DFT results

cleavage of nitrogen from surface-bound HCN, with CH and N both staying adsorbed, on NiSi$_{2}$(111) terminated by silicon by harmonic transition-state theory on r²SCAN+rVV10//rev-vdW-DF2 (remark: the same calculation in rev-vdW-DF2 missed its lab check on barriers; only an estimate, as no saddle converged) => log10 of the forward rate constant in s⁻¹ (200 °C) -11.9, log10 of the forward rate constant in s⁻¹ (300 °C) -7.6, log10 of the forward rate constant in s⁻¹ (400 °C) -4.6, log10 of the backward rate constant in s⁻¹ (300 °C, per site at unit coverages) 2.7, log10 of the reaction probability per collision from the gas (300 °C) -17.1